Simulation summary

formula  symmetry  method  total magnetic moment per atom [μ_B/atom]
Cr$_{3}$PtSeTe$_{3}$  P3m1  revTPSS  1.24